{"compound": "CaAuSb", "space_group": "P63mc", "system": "(10-10) facet, slab thickness = 16.1 Å", "method": "PBEsol", "electron affinity [eV]": 3.90}
{"compound": "LiCaAs", "space_group": "Pnma", "system": "(001) facet, slab thickness = 11.8 Å", "method": "HISS", "electron affinity [eV]": 1.61}
{"compound": "SrMgAg", "space_group": "P4/nmm", "system": "(100) facet, slab thickness = 11.3 Å", "method": "r²SCAN+SOC", "WF [eV]": 3.07}
{"compound": "SrCa3Pt", "space_group": "Pm-3m", "system": "substitutional Ag impurity at the Pt site (AgPt), dopant: Ag, 12.5%", "method": "rev-vdW-DF2", "DOS within ~0.4 eV of EF [states/eV per atom]": 0.655}
{"compound": "Cr3Ge", "space_group": "Pm-3n", "system": "Mg substituting for Ge, 1 in 8", "method": "r²SCAN", "DOS within ~0.4 eV of EF [states/eV per atom]": 0.702}
{"compound": "KAuBr3", "space_group": "C2/m", "system": "(100) facet, slab thickness = 5.4 Å", "method": "HISS", "IP [eV]": 6.37}
{"compound": "NaAu3TiTe4", "space_group": "P-43m", "method": "PBEsol", "polycrystalline shear modulus in the Voigt-Reuss-Hill approximation [GPa]": 5.13, "VRH Young's modulus [GPa]": 14.79, "elastic constant C11 [GPa]": 56.31, "elastic constant C12 [GPa]": 35.16}
{"compound": "Nb2BGe", "space_group": "P63/mmc", "system": "neutral Ge-on-B antisite, 32-atom cell", "method": "PBEsol", "remark": "doubtful", "DOS within ~0.4 eV of EF [states/eV per atom]": 0.447}
{"compound": "Li2InAlSe4", "space_group": "I-42m", "system": "neutral Al antisite on the Li site (AlLi), 40-atom cell, μi = μi(pure element)", "method": "PBEsol", "ΔEf [eV]": 2.58}
{"compound": "IrCo9", "space_group": "P-6m2", "system": "substitutional Ni impurity at the Co site (NiCo) (site 4 of 5), dopant: Ni, 2.78%", "method": "BEEF-vdW", "DOS within ~0.4 eV of EF [states/eV per atom]": 1.009, "spin polarization ratio near the Fermi energy [%]": -44.10, "total magnetization of the cell [μB]": 58.12, "maximum spin magnetic moment on a single atom [μB]": 1.668}
{"compound": "tellurium(IV) oxide", "space_group": "Fdd2", "system": "(010) facet, slab thickness = 10.6 Å", "method": "HSE06", "nearest-neighbor distance averaged over all atoms [Å]": 1.852, "film thickness measured between the outermost atomic centers [Å]": 8.137, "minimum distance between any two atoms [Å]": 1.791}
{"compound": "MgSc2Pt2", "space_group": "P4/mbm", "system": "(100) facet, slab thickness = 14.9 Å", "method": "r²SCAN", "nearest-neighbor distance averaged over all atoms [Å]": 2.719, "film thickness measured between the outermost atomic centers [Å]": 13.49, "minimum distance between any two atoms [Å]": 2.658}